Simulation summary

compound & system & functional & Rh–Cl distance for the extra bond between the two reactants [Å] & Rh-Cl Mayer bond order (extra bond between the reactants) & Hirshfeld charge of the first reactant fragment [e] \\
\hline
encounter complex of RhCl₃ and SiHCl preceding the gas-phase insertion that yields Rh(SiHCl₂)Cl₂ & 2S+1 = 1 & ωB97X-D3(BJ) & 2.39 & 0.56 & 0.06 \\